Simulation summary

A pair made of a F interstitial defect and a F interstitial defect in GaN (charge -1, spin 1/2, about Cs symmetry, nucleus: Ga with 4 N at 1.92 to 1.95 Å, 4.02 Å from the atom with the most spin, mean of 2 alike) was studied in r2SCAN on HSE06 geometries, where its ⁶⁹Ga quadrupole coupling constant equals -4.58 MHz and its spin density integrated over the atom's Voronoi cell equals 0.001 electrons.
As on O's site in β-Ga2O3 (C2/m) (charge 0, spin 1/2, on the O site with 3 Ga at a mean 1.91 Å, about Cs symmetry, nucleus: Ga with 6 O at 1.94 to 2.09 Å, 4.46 Å from the atom with the most spin, mean of 2 alike) was studied in r2SCAN on HSE06 geometries (remark: this charge is never the stable one), where its ⁶⁹Ga quadrupole coupling constant equals 10.9 MHz and its spin density integrated over the atom's Voronoi cell equals 0.004 electrons.